Ag2Cr2GeS6 [C2/m] was studied in r²SCAN, where its elastic constant (C11) equals 129 GPa, its elastic constant (C12) equals 31.7 GPa, its elastic constant (C13) equals 34.9 GPa, its elastic constant (C22) equals 106 GPa, its elastic constant (C23) equals 11.5 GPa and its elastic constant (C33) equals 158 GPa.
Within r²SCAN, VFe6Si5 [Immm, no. 71] is found to have an elastic constant (C11) of 451 GPa, an elastic constant (C12) of 139 GPa, an elastic constant (C13) of 141 GPa, an elastic constant (C22) of 492 GPa, an elastic constant (C23) of 139 GPa and an elastic constant (C33) of 436 GPa.
La2FeAl [Cm, no. 8] was studied in r²SCAN, where its elastic constant (C11) equals 94.5 GPa, its elastic constant (C12) equals 27.5 GPa, its elastic constant (C13) equals 17.3 GPa, its elastic constant (C22) equals 48.8 GPa, its elastic constant (C23) equals 12.8 GPa and its elastic constant (C33) equals 32.0 GPa.
Within r2SCAN+rVV10, SrNi(CN)4·5H2O [C2/m] is found to have an elastic constant (C11) of 87.3 GPa, an elastic constant (C12) of 19.8 GPa, an elastic constant (C13) of 18.3 GPa, an elastic constant (C22) of 84.9 GPa, an elastic constant (C23) of 13.3 GPa and an elastic constant (C33) of 27.9 GPa.
Pd3Cu2Au4 [C2/m] was studied in r²SCAN, where its elastic constant (C44) equals 65.9 GPa, its elastic constant (C55) equals 58.5 GPa, its elastic constant (C66) equals 58.9 GPa, its elastic constant (C15) equals 0.7 GPa, its elastic constant (C25) equals -0.7 GPa and its elastic constant (C35) equals 0.2 GPa.
Within r²SCAN, Ti6NiGa2 [P-62m, no. 189] is found to have an elastic constant (C11) of 230 GPa, an elastic constant (C12) of 86.6 GPa, an elastic constant (C13) of 80.9 GPa, an elastic constant (C33) of 200 GPa and an elastic constant (C44) of 78.7 GPa.
(H3O)Na3(UO2)2(SeO3)4·H2O [P-1, no. 2] was studied in r2SCAN+rVV10, where its elastic constant (C44) equals 18.2 GPa, its elastic constant (C55) equals 9.8 GPa, its elastic constant (C66) equals 16.5 GPa, its elastic constant (C14) equals 3.1 GPa, its elastic constant (C15) equals 3.7 GPa and its elastic constant (C16) equals 0.2 GPa.
Re2P5 [P-1, no. 2] was studied in r²SCAN, where its elastic constant (C11) equals 325 GPa, its elastic constant (C12) equals 91.2 GPa, its elastic constant (C13) equals 114 GPa, its elastic constant (C22) equals 379 GPa, its elastic constant (C23) equals 77.8 GPa and its elastic constant (C33) equals 312 GPa.
Within r2SCAN+rVV10, Ba4NS [C2/m, no. 12] (remark: elastically unstable) is found to have an elastic constant (C44) of 13.7 GPa, an elastic constant (C55) of 2.8 GPa, an elastic constant (C66) of -0.4 GPa, an elastic constant (C15) of 4.7 GPa, an elastic constant (C25) of -0.8 GPa and an elastic constant (C35) of -5.0 GPa.
ordered Zr0.25Ti0.75Sb [R3, no. 146] was studied in r²SCAN, where its elastic constant (C15) equals 0.0 GPa.
C12H8MnN2O4 [C2/c, no. 15] was studied in r2SCAN+rVV10, where its elastic constant (C11) equals 102 GPa, its elastic constant (C12) equals 30.6 GPa, its elastic constant (C13) equals 26.1 GPa, its elastic constant (C22) equals 19.8 GPa, its elastic constant (C23) equals 14.3 GPa and its elastic constant (C33) equals 34.4 GPa.
ScPSe4 [P-1] was studied in r2SCAN+rVV10, where its elastic constant (C11) equals 80.3 GPa, its elastic constant (C12) equals 8.8 GPa, its elastic constant (C13) equals 12.4 GPa, its elastic constant (C22) equals 65.0 GPa, its elastic constant (C23) equals 7.1 GPa and its elastic constant (C33) equals 27.3 GPa.
Within r²SCAN, La4AgZn [P4/mmm, no. 123] is found to have an elastic constant (C11) of 64.1 GPa, an elastic constant (C12) of 22.3 GPa, an elastic constant (C13) of 26.5 GPa, an elastic constant (C33) of 49.7 GPa, an elastic constant (C44) of 28.3 GPa and an elastic constant (C66) of 20.7 GPa.
Within r2SCAN+rVV10, Al5Sb3Se3 [Pmm2, no. 25] is found to have an elastic constant (C44) of 20.9 GPa, an elastic constant (C55) of 30.3 GPa and an elastic constant (C66) of 10.9 GPa.
Within r²SCAN, CaAuGa2Al [Imm2, no. 44] is found to have an elastic constant (C11) of 132 GPa, an elastic constant (C12) of 28.0 GPa, an elastic constant (C13) of 66.2 GPa, an elastic constant (C22) of 126 GPa, an elastic constant (C23) of 69.1 GPa and an elastic constant (C33) of 135 GPa.
Y5TeSe4 [C2/m] was studied in r2SCAN+rVV10, where its elastic constant (C44) equals 31.7 GPa, its elastic constant (C55) equals 48.7 GPa, its elastic constant (C66) equals 75.6 GPa, its elastic constant (C15) equals -12.0 GPa, its elastic constant (C25) equals -27.5 GPa and its elastic constant (C35) equals 40.3 GPa.